Task: estimate the r2SCAN+U shifted to the HSE06 gap result for CdNiSnO4 (space group Imma).
Answer: refractive index along the a axis at 589 nm 2.03, refractive index along the b axis at 589 nm 2.08 and refractive index at 589 nm for light polarized along c 2.06

Q: What does r2SCAN shifted to the HSE06 gap give for La6O8Se (space group R-3)?
A: The index of refraction at 589 nm for light polarized perpendicular to the c-axis is 2.16 and the refractive index at 589 nm for light polarized along c is 2.14.

Task: estimate the r2SCAN shifted to the HSE06 gap result for K2LiFeH6 (space group P-3m1).
Answer: index of refraction at 589 nm for light polarized perpendicular to the c-axis 1.66 and refractive index at 589 nm for light polarized along c 1.72

Task: estimate the r2SCAN+rVV10 shifted to the HSE06 gap result for C5H5CuIN3O (space group C2/c).
Answer: refractive index along the b axis at 589 nm 1.87, refractive index at 589 nm for light polarized along c 2.11 and index of refraction for 589 nm light polarized perpendicular to the bc-plane 2.34